Task: estimate the r2SCAN+rVV10 result for Ta2 Te1 (space group No. 129).
Answer: relative change in cell parameter a (%) for a relative volume change of 1% 0.12 and linear strain along c (%) per 1% increase in volume 0.76

Task: estimate the DFT (r2SCAN) result for Ni2 Pt1 Si4 (space group No. 166) (remark: In frozen waves, with the same functional and other k-points, the mode nearest to the one at 252 cm⁻¹ lies at 237, so that frequency is doubtful).
Answer: relative change in cell parameter a (%) for a relative volume change of 1% 0.35 and linear strain along c (%) per 1% increase in volume 0.30

Q: What does r2SCAN+rVV10 give for tantalum triselenide (space group No. 11)?
A: The relative change in cell parameter a (%) for a relative volume change of 1% is 0.46, the Δb/b (%) per 1% ΔV/V is 0.16 and the linear strain along c (%) per 1% increase in volume is 0.56.

Task: estimate the DFT (r2SCAN) result for PrAl3(BO3)4 (space group C2/c).
Answer: relative change in cell parameter a (%) for a relative volume change of 1% 0.39, Δb/b (%) per 1% ΔV/V 0.20 and linear strain along c (%) per 1% increase in volume 0.49

Q: What does DFT (r2SCAN) give for orthorhombic Ca2Si (space group Pnma)?
A: The relative change in cell parameter a (%) for a relative volume change of 1% is 0.49, the Δb/b (%) per 1% ΔV/V is 0.23 and the linear strain along c (%) per 1% increase in volume is 0.27.

Q: What does DFT (r2SCAN) give for Cu2 Ti1 (space group No. 63)?
A: The relative change in cell parameter a (%) for a relative volume change of 1% is 0.37, the Δb/b (%) per 1% ΔV/V is 0.27 and the linear strain along c (%) per 1% increase in volume is 0.35.

Task: estimate the DFT (r2SCAN) result for O6 Ru1 Sr2 Zn1 (space group No. 12).
Answer: relative change in cell parameter a (%) for a relative volume change of 1% 0.33, Δb/b (%) per 1% ΔV/V 0.35 and linear strain along c (%) per 1% increase in volume 0.29

Task: estimate the DFT (r2SCAN) result for barium iridium trioxide (space group No. 15).
Answer: relative change in cell parameter a (%) for a relative volume change of 1% 0.40, Δb/b (%) per 1% ΔV/V 0.28 and linear strain along c (%) per 1% increase in volume 0.33

Task: estimate the r2SCAN+rVV10 result for black elemental phosphorus (space group No. 64).
Answer: relative change in cell parameter a (%) for a relative volume change of 1% 0.02, Δb/b (%) per 1% ΔV/V 0.55 and linear strain along c (%) per 1% increase in volume 0.43

Task: estimate the DFT (r2SCAN) result for beta-niobium hemicarbide.
Answer: relative change in cell parameter a (%) for a relative volume change of 1% 0.33 and linear strain along c (%) per 1% increase in volume 0.34

Q: What does DFT (r2SCAN) give for Cu1 F6 Sn1 (space group No. 2)?
A: The relative change in cell parameter a (%) for a relative volume change of 1% is 0.45, the Δb/b (%) per 1% ΔV/V is 0.61 and the linear strain along c (%) per 1% increase in volume is 0.10.

Task: estimate the DFT (r2SCAN) result for As1 Rh1 Ti1 (space group No. 62).
Answer: relative change in cell parameter a (%) for a relative volume change of 1% 0.42, Δb/b (%) per 1% ΔV/V 0.33 and linear strain along c (%) per 1% increase in volume 0.26